DFT results

At the r²SCAN level, a neutral Mg vacancy in Ag4Mg8ZnAl3Te16 in P1 (Mg-rich) shows a defect formation enthalpy ΔH_f of 2.60 eV.
According to r²SCANh, Mg16Hf16PN31 in Fmm2 has a calculated bandgap energy of 1.53 eV.
At the r²SCAN level, Ga2Mo3O12 in R-3 shows a total magnetic moment per atom of 0.00 μ_B/atom.
According to r²SCAN, the beta″-MgAl3 (100) surface has an E_surf of 0.96 J m⁻².
According to RPBE, the Rh4Pd2Be5 (001) surface in I4mm has a RPBE E_ads(N2, molecular) of -0.52 eV.
At the r²SCAN level, LiB6C in Amm2 shows a compression modulus of 194 GPa.
At the r²SCAN level, TbPdIn in P-62m shows a compression modulus of 95 GPa.
According to HSE06+D3, GeSi3C4 in Pmn2_1 has a formation energy of -0.18 eV per atom.
At the r²SCAN+rVV10 level, the Ir2As (210) surface in Fm-3m shows an E_surf of 1.95 J m⁻².
According to r²SCAN, the Cs4NaSnWO3F9 (11-20) surface in R3m has an E_surf of 0.26 J m⁻².
At the r²SCAN+rVV10 level, the CsTaWN4 (11-20) surface in P6_3 shows an ionization potential (IP) of 4.76 eV.
According to r²SCAN, Sr15B4N14 in P4 has a volume per atom of 18.6 Å³ per atom.